S3SeVW [P3m1, trigonal], +0.5% biaxial strain in the (0001) plane by PBEsol+SOC -> near-Fermi-level density of states (DOS, window half-width ≈ 0.2 eV) 0.372 states/eV per atom, largest local magnetic moment (spin contribution) 0.679 μ_B, maximum on-site orbital magnetic moment (absolute value) 0.005 μ_B
TiHfPtSe6 [P312] by rVV10 (remark: without LO-TO splitting) -> highest optical phonon frequency at Γ 227 cm^-1
tetragonal Bi<sub>3</sub>O<sub>4</sub>Br [P4/mmm, no. 123] by LAK -> absorption edge at α = 10 μm⁻¹ 3.558 eV, optical reflectivity at a wavelength of 589 nm 18.82 %, real refractive index (589 nm) 2.533, optical extinction coefficient at a wavelength of 589 nm 0.000, real refractive index (193 nm) 2.459, optical extinction coefficient at a wavelength of 193 nm 1.710
tetragonal Hg<sub>2</sub>SiTe<sub>4</sub> [I-42m, no. 121] by DSH -> calculated minimum direct energy gap 1.533 eV
rhombohedral Se<sub>4</sub>O<sub>9</sub> [R-3, no. 148], -1% isotropic strain within the (0001) plane by DD-PBE0 -> calculated minimum direct energy gap 3.356 eV
Cu2CdGeS2Se2 [Fmm2] by r2SCAN -> formation energy from the elements -0.47 eV per atom
trigonal In<sub>3</sub>GaB<sub>2</sub>Sb<sub>6</sub> [P3m1, no. 156] by PBEsol -> V/N 27.7 Å³ per atom
triclinic Ga2 Mg1 S1 Se1 Te2 [P1] by r2SCAN (remark: doubtful) -> electron effective mass 0.24 m_0